| Crystal | Symmetry | Case | Functional | Remark | Result |
|---|---|---|---|---|---|
| L12 TaIr3 | Pm-3m | - | HSE06 | not checked against measurements | ρ₀λ product (constant mean free path approximation) 15.2 ×10⁻¹⁶ Ω m² |
| an intermediate of the gas-phase reaction HN(CH3)2 + Si(OH)3(Si(OH)3) → SiH(OH)3 + Si(OH)3(N(CH3)2) | - | singlet, whose only reacting bonds are the old H-N and the new Si-N; second reactant: a molecular model of an oxygen vacancy, which is an Si-Si bond; surface modeled: silica | PW6B95-D3(BJ)//ωB97X-D3(BJ) | not checked against measurements | H − H(separated reactants) at 298 K 32.1 kJ mol⁻¹ |